Calculated properties

With r2SCAN, we obtain for a self-supporting film (orientation (100), thickness 1.07 nm) of Cu (No. 225) (thickness: 6 atomic layers, top-side adsorbate: ordered H at 7.8 atoms/nm², temperature: 300 K, transport direction: [011], partitioning: atomic-sphere projection) a fraction of the ballistic conductance carried by layer 6 from the top of 15.4 %.